DFT results

With PET-MAD-S 1.6 (machine-learned potential), we obtain for ZrAgSn [P-62m] (on the lattice of ZrAgAl) a Voigt–Reuss–Hill shear modulus of 38.50 GPa, a VRH Young's modulus of 108.0 GPa, an elastic stiffness coefficient c11 of 224.1 GPa, an elastic stiffness coefficient c12 of 169.1 GPa, an elastic stiffness coefficient c13 of 163.8 GPa and an elastic stiffness coefficient c33 of 217.1 GPa.
Calculations on Zn3HgSe3Te [No. 160] with PBEsol yield a Voigt–Reuss–Hill shear modulus of 22.36 GPa, a VRH Young's modulus of 59.25 GPa, an elastic stiffness coefficient c11 of 89.20 GPa, an elastic stiffness coefficient c12 of 39.70 GPa, an elastic stiffness coefficient c13 of 36.59 GPa and an elastic stiffness coefficient c33 of 104.0 GPa.
With MACE-MPA-0 (machine-learned potential), we obtain for HfCu2SSe2 [No. 12] a Voigt–Reuss–Hill shear modulus of 20.39 GPa, a VRH Young's modulus of 52.99 GPa, a ν_H of 0.300, a polycrystalline longitudinal sound velocity of 3.290 km s⁻¹, a polycrystalline transverse sound velocity of 1.759 km s⁻¹ and a Debye temperature from elastic constants of 212.7 K.
With PET-OMat-S (machine-learned potential), we obtain for fergusonite LuNbO4 [C2/c] (on the lattice of DyNbO4) a Voigt–Reuss–Hill shear modulus of 47.34 GPa, a VRH Young's modulus of 124.9 GPa, a ν_H of 0.319, a polycrystalline longitudinal sound velocity of 4.962 km s⁻¹, a polycrystalline transverse sound velocity of 2.559 km s⁻¹ and a Debye temperature from elastic constants of 365.6 K.
With r2SCAN, we obtain for ScSeO [No. 2] (remark: doubtful: the k-mesh, or the interpolation on it, may be too coarse) a Voigt–Reuss–Hill shear modulus of 33.51 GPa and a VRH Young's modulus of 77.20 GPa.
Calculations on InScLa2N [No. 123] with PET-OMat-S (machine-learned potential) yield a Voigt–Reuss–Hill shear modulus of 40.48 GPa, a VRH Young's modulus of 102.5 GPa, an elastic stiffness coefficient c11 of 137.7 GPa, an elastic stiffness coefficient c12 of 24.82 GPa, an elastic stiffness coefficient c13 of 54.14 GPa and an elastic stiffness coefficient c33 of 115.0 GPa.
Calculations on AlIrBaO6 [No. 163] with SevenNet-l3i5 (machine-learned potential) yield a Voigt–Reuss–Hill shear modulus of 34.45 GPa, a VRH Young's modulus of 90.57 GPa, a Γ-point frequency of the computational cell's topmost phonon branch of 676.9 1/cm, an E − E(P312 ordering) of -0.027 meV atom⁻¹, a ν_H of 0.314 and a polycrystalline longitudinal sound velocity of 4.736 km s⁻¹.
With PET-OMat-S (machine-learned potential), we obtain for Ni4Zr4Si3Ge [No. 6] a Voigt–Reuss–Hill shear modulus of 74.59 GPa, a VRH Young's modulus of 193.1 GPa, a ν_H of 0.294, a polycrystalline longitudinal sound velocity of 6.093 km s⁻¹, a polycrystalline transverse sound velocity of 3.289 km s⁻¹ and a Debye temperature from elastic constants of 441.4 K.